At the r²SCAN+rVV10 with HSE06 band edges level, a cubic GaAs(110)/cubic GaP(110) stack shows a valence band offset (GaAs relative to GaP) of 0.605 eV and a conduction band offset (GaAs relative to GaP) of -0.302 eV. According to r²SCAN+rVV10 with HSE06 band edges, a tetragonal AgInSe₂(101)/trigonal BaZnO₂(101̄0) stack has a valence band offset (AgInSe₂ relative to BaZnO₂) of 0.762 eV and a conduction band offset (AgInSe₂ relative to BaZnO₂) of -2.34 eV. According to r²SCAN+rVV10 with HSE06 band edges, a hexagonal LaSeF(101̄0)/cubic Ge(100) stack has a valence band offset (LaSeF relative to Ge) of -1.64 eV and a conduction band offset (LaSeF relative to Ge) of 0.138 eV. At the r²SCAN+rVV10 with HSE06 band edges level, an orthorhombic SrHfO₃(010)/cubic RuS₂(100) stack shows a valence band offset (SrHfO₃ relative to RuS₂) of -1.23 eV and a conduction band offset (SrHfO₃ relative to RuS₂) of 2.76 eV. According to r²SCAN+rVV10 with HSE06 band edges, a trigonal La₂O₃(011̄1)/tetragonal CaZnF₄(001) stack has a valence band offset (La₂O₃ relative to CaZnF₄) of 3.49 eV and a conduction band offset (La₂O₃ relative to CaZnF₄) of 0.936 eV. According to r²SCAN+rVV10 with HSE06 band edges, a cubic GeTe(110)/cubic ZnGa₂O₄(110) stack, coincidence cell 2 has a valence band offset (GeTe relative to ZnGa₂O₄) of 3.48 eV and a conduction band offset (GeTe relative to ZnGa₂O₄) of -0.653 eV. At the r²SCAN+rVV10 with HSE06 band edges level, a cubic MgO(100)/cubic YN(100) stack shows a valence band offset (MgO relative to YN) of -2.70 eV and a conduction band offset (MgO relative to YN) of 2.93 eV. According to r²SCAN+rVV10 with HSE06 band edges, F-43m ZnSe(110) on I4/m CsAgO(110) has a valence band offset (ZnSe relative to CsAgO) of -0.975 eV and a conduction band offset (ZnSe relative to CsAgO) of -1.37 eV. At the r²SCAN+rVV10 with HSE06 band edges level, a HfO₂(010) [Pbca]/cubic Rb₂TeCl₆(100) stack shows a valence band offset (HfO₂ relative to Rb₂TeCl₆) of -0.270 eV and a conduction band offset (HfO₂ relative to Rb₂TeCl₆) of 2.66 eV. According to r²SCAN+rVV10 with HSE06 band edges, an orthorhombic ZnGeN₂(100)/hexagonal BeO(101̄0) stack has a valence band offset (ZnGeN₂ relative to BeO) of 1.99 eV and a conduction band offset (ZnGeN₂ relative to BeO) of -4.35 eV. According to r²SCAN+rVV10 with HSE06 band edges, a cubic BP(111)B/orthorhombic Ca₂SnO₄(010) stack has a valence band offset (BP relative to Ca₂SnO₄) of 3.24 eV and a conduction band offset (BP relative to Ca₂SnO₄) of 0.718 eV. At the r²SCAN+rVV10 with HSE06 band edges level, a cubic GaAs(110)/monoclinic ScAl₃N₄(010) [wurtzite (11-20)] stack shows a valence band offset (GaAs relative to ScAl₃N₄) of 2.05 eV and a conduction band offset (GaAs relative to ScAl₃N₄) of -1.68 eV.